DFT results

Calculations on Cu15 La16 Na1 Sb32 (I4̄2m) with r2SCAN+rVV10 yield a ρ_calc of 7.38 g cm⁻³, a formation energy ΔEcp relative to the most competing phases of 13 meV/atom, an atomisation energy per atom of 4.28 eV/atom and a density of states at the Fermi level of 0.37 per eV per atom.